DFT results

DFT (PBEsol) run on B-substituted wurtzite AlN (16.7% cation-site substitution), (0001) film at -3% biaxial strain, one quasi-random Al40B8N48 cell, single domain (remark: not checked against measurements; linear only in small strains) finished: piezoelectric modulus e31 = -0.79 C m⁻², piezoelectric modulus e15 = -0.53 C m⁻², piezoelectric stress constant e31,f of a clamped thin film = -0.52 C m⁻²
HSE06 on r2SCAN geometries run on hexagonal SiC (4H, P6₃mc) containing 7.6×10²⁰ N atoms/cm³ in place of 1.56% of the Si atoms, periodic array of neutral dopants, site beside 4 C (quasi-cubic), at the undoped r2SCAN lattice, site symmetry m, no spin-orbit coupling (remark: not checked against measurements; another form is close in energy, and other methods may prefer it) finished: energy shift of the bottom of the conduction band on doping, with the cores of the host atoms lined up = 0.020 eV, spectral weight retained by the conduction band edge = 88 %, N-projected weight of the conduction-band edge = 1.0 %, spin splitting at the bottom of the conduction band (E_minority − E_majority) = 0.021 eV